| Crystal | Symmetry | Theory | Result |
|---|---|---|---|
| C₈H₄Br₂O₂ | C2/c | r²SCAN+rVV10 shifted to the HSE06 gap | long-wavelength index of refraction 1.81; electronic contribution to the dielectric constant 3.26; refractive index at 589 nm 1.85; double refraction at long wavelengths 0.346; birefringence at a wavelength of 589 nm 0.382; Abbe number V_d 29 |
| Al1 Pd4 Pt4 | I4/mmm | DFT-r2SCAN | theoretical band-gap energy 0.0 eV |